Within r2SCAN+rVV10, a neutral Ag vacancy (site 3 of 4) in Ag7Al (P4/mmm) (32-atom cell) (remark: doubtful) is found to have a DOS near EF (about ±0.4 eV) of 0.296 states/eV per atom. Within r²SCAN, Zr substituting for Nb in Mg4NbRh5 (P4/mmm) (1 in 4) is found to have a DOS near EF (about ±0.4 eV) of 0.493 states/eV per atom. Within r²SCAN, neutral interstitial boron (B(i)) in scandium hafnium nitride (ScHfN2) (P6_3/mmc) (periodic cell with 32 atoms) is found to have a DOS near EF (about ±0.4 eV) of 0.223 states/eV per atom. In substituting for Sn (5-fold site) in CaRhIrSn2 (P4/nmm) (25% In) was studied in PBEsol, where its DOS near EF (about ±0.4 eV) equals 0.479 states/eV per atom. Within r²SCAN, N substituting for C (site 6 of 8) in Si3C4 (Imm2) (6.25% N) is found to have a DOS near EF (about ±0.4 eV) of 0.085 states/eV per atom. Sn substituting for Ga in Ti2MnIr2CuGa2 (P-4m2) (1 in 8) was studied in r2SCAN+SOC, where its DOS near EF (about ±0.4 eV) equals 0.338 states/eV per atom. Within vdW-DF3-opt1, ordered Ge1.5Si3.5C (P3m1) is found to have a DOS near EF (about ±0.4 eV) of 0.098 states/eV per atom. Iron incorporated on the ruthenium sublattice (FeRu) (site 5 of 7) in intermetallic Ru7Co5 (P3m1) (with 14.3% iron) was studied in r2SCAN+rVV10 (remark: not the ground state), where its DOS near EF (about ±0.4 eV) equals 0.988 states/eV per atom, its spin polarization ratio near the Fermi energy equals -19.30 %, its net spin magnetization integrated over the cell equals 11.38 μ_B and its largest atomic spin magnetic moment equals 2.942 μ_B.